Ir2Rh7 (P-31m) by PET-OMat-S (machine-learned potential) → formation energy -0.02 eV/atom
hexagonal Sc$_{5}$Si$_{3}$ (No. 193), In-on-Sc substitution (8-fold site), site fraction 1/30 by DFT (PBEsol) → substitution energy 1.55 eV
rhombohedral ZnAg$_{2}$La(10$\bar{1}$0) surface (No. 166), thickness t = 7.9 Å by r2SCAN+D4 (remark: doubtful: the cells may differ in a second way, such as a distortion that only some of them made, so their differences needn't come from the stated change) → work function 3.28 eV
orthorhombic BaTeS$_{3}$ (No. 62), Sr-on-Ba substitution, site fraction 1/8 by hybrid DFT (HSE06) → substitution energy 0.52 eV
Ga2Al3SbP4 (Cm) by DFT (r2SCAN) → volume 21.9 Å³/atom
monoclinic InPtF$_{6}$ (No. 12) by r2SCAN+D3(BJ) → mean spacing of the layers 4.126 Å
hexagonal Rh$_{2}$La (No. 194) by hybrid DFT (HSE06) → computed band gap 0.00 eV [experiment: Rh2La (Fd-3m): band gap = 0 eV (a metal, no gap)]
B19 RhMo by DFT (PBEsol) → formation energy -0.22 eV/atom
CaAgZn4 (F-43m), neutral Zn vacancy, 24-atom cell by r2SCAN-L (remark: doubtful) → density of states within about 0.4 eV of the Fermi level 0.350 states/eV per atom
hexagonal Cu$_{2}$NiCo$_{3}$(11$\bar{2}$0) surface (No. 187), thickness t = 4.9 Å by PET-OMat-S (machine-learned potential) → surface energy 2.21 J/m2
trigonal YSiTe$_{3}$ (No. 162) by optB88-vdW (remark: doubtful: it includes the strain energy of another functional's geometry) → formation energy -0.80 eV/atom
tetragonal TiSr$_{2}$O$_{3}$F$_{2}$(100) surface (No. 129), thickness t = 7.5 Å by HSE12s → ionization potential 6.84 eV
rhombohedral GaIn$_{3}$PSb$_{3}$ (No. 160), Si-on-P substitution, site fraction 1/4 by DFT (LDA) (remark: doubtful: it includes the strain energy of another functional's geometry) → substitution energy 0.96 eV
monoclinic Ni$_{2}$Pt$_{2}$TiHf$_{2}$As$_{4}$ (No. 6), Pd-on-Ni substitution (9-fold site), site fraction 1/6 by DFT (r2SCAN) → density of states within about 0.4 eV of the Fermi level 0.328 states/eV per atom
cubic CuNiYLa (No. 216) by DFT (PBEsol) → elastic constant C44 21.77 GPa, Poisson's ratio (Hill average) 0.350, longitudinal speed of sound in a polycrystal 3.948 km/s, transverse speed of sound in a polycrystal 1.894 km/s, elastic Debye temperature 230.7 K
CaMg2Cu4 (I4/mmm), (100) surface, 13.1 Å film by SG4 → work function 3.88 eV